Simulation summary

When Rb$_3$Np$_2$PuSe$_6$ (space group C2/m) is calculated with r2SCAN+rVV10 shifted to the HSE06 gap, the refractive index n$_b$ at 589 nm is 2.29, the refractive index at 589 nm for light polarized nearly perpendicular to the ab plane is 2.27 and the index of refraction at 5° to the a-axis for a wavelength of 589 nm is 2.78. When Ag$_2$PtF$_6$ (space group P4$_2$/mnm) is calculated with r2SCAN shifted to the HSE06 gap, the index of refraction at 589 nm for light polarized perpendicular to the c-axis is 1.96 and the n$_c$(589 nm) is 1.92. When Cm$_4$Po$_3$S$_4$ (space group C2/m) is calculated with r2SCAN+rVV10 shifted to the HSE06 gap, the index of refraction at 39° to the a-axis for a wavelength of 589 nm is 3.82, the refractive index n$_b$ at 589 nm is 3.21 and the refractive index at 589 nm at 51° to the c axis is 3.36. When SnW3(PO4)6 (space group P1) is calculated with r2SCAN+U shifted to the HSE06 gap, the refractive index at 589 nm at 19° to the c axis is 1.68, the RI at 589 nm (vibration direction 50° from b) is 1.75 and the index of refraction at 18° to the a-axis for a wavelength of 589 nm is 1.81. When Cs$_2$Al$_2$Sb$_2$O$_7$ (space group P$\bar{3}$m1) is calculated with r2SCAN shifted to the HSE06 gap, the index of refraction at 589 nm for light polarized perpendicular to the c-axis is 1.83 and the n$_c$(589 nm) is 1.76. When SiSb$_2$ (space group Pbam) is calculated with r2SCAN+rVV10 shifted to the HSE06 gap, the real part of the refractive index for E ∥ a at 589 nm is 4.90, the refractive index n$_b$ at 589 nm is 5.37 and the n$_c$(589 nm) is 5.52. When Sr$_2$SiSe$_2$S$_2$ (space group P2$_1$/m) is calculated with r2SCAN+rVV10 shifted to the HSE06 gap, the refractive index nearly perpendicular to (100) at a wavelength of 589 nm is 2.31, the refractive index at 589 nm at 6° to the c axis is 2.32 and the refractive index n$_b$ at 589 nm is 2.33. When ScInF4 (space group C2/c) is calculated with r2SCAN shifted to the HSE06 gap, the n(589 nm) for E ⊥ bc is 1.78, the refractive index n$_b$ at 589 nm is 1.81 and the n$_c$(589 nm) is 1.89. When Ca$_2$PbMgBr$_8$ (space group P2/m) is calculated with r2SCAN+rVV10 shifted to the HSE06 gap, the index of refraction at 40° to the a-axis for a wavelength of 589 nm is 1.94, the refractive index at 589 nm at 40° to the c axis is 1.97 and the refractive index n$_b$ at 589 nm is 2.01. When BiInGeO$_5$ (space group C2/c) is calculated with r2SCAN shifted to the HSE06 gap + spin-orbit coupling, the index of refraction at 11° to the a-axis for a wavelength of 589 nm is 2.18, the refractive index at 589 nm at 34° to the c axis is 2.22 and the refractive index n$_b$ at 589 nm is 2.23. We ran r2SCAN+rVV10 shifted to the HSE06 gap on C$_{22}$H$_{24}$O$_6$S$_2$ (space group P$\bar{1}$) and found that its RI at 589 nm (vibration direction 29° from b) is 1.65, its refractive index at 589 nm at 29° to the c axis is 1.80 and its index of refraction at 47° to the a-axis for a wavelength of 589 nm is 1.95. We ran r2SCAN shifted to the HSE06 gap on PdZr2S4 (space group Cm) and found that its refractive index at 589 nm at 14° to the c axis is 3.72, its refractive index n$_b$ at 589 nm is 3.77 and its index of refraction at 41° to the a-axis for a wavelength of 589 nm is 4.02. When CsHB$_2$P$_2$O$_9$ (space group P2$_1$/c) is calculated with r2SCAN shifted to the HSE06 gap, the refractive index at 589 nm at 36° to the c axis is 1.56, the index of refraction at 44° to the a-axis for a wavelength of 589 nm is 1.57 and the refractive index n$_b$ at 589 nm is 1.58. When Na3FeO3 (space group P21/c) is calculated with r2SCAN+U shifted to the HSE06 gap, the refractive index n$_b$ at 589 nm is 1.77, the refractive index at 589 nm for light polarized nearly perpendicular to the ab plane is 1.78 and the index of refraction at 8° to the a-axis for a wavelength of 589 nm is 1.83. When ordered Cs$_{0.5}$Rb$_{0.5}$RuO$_4$ (space group C2/m) is calculated with r2SCAN shifted to the HSE06 gap, the refractive index at 589 nm at 19° to the c axis is 1.51, the refractive index n$_b$ at 589 nm is 1.67 and the index of refraction at 45° to the a-axis for a wavelength of 589 nm is 1.83. When C$_{22}$H$_{12}$S$_4$ (space group C2/c) is calculated with r2SCAN+rVV10 shifted to the HSE06 gap, the refractive index at 589 nm at 7° to the c axis is 1.78, the refractive index n$_b$ at 589 nm is 2.42 and the refractive index nearly perpendicular to (100) at a wavelength of 589 nm is 4.52.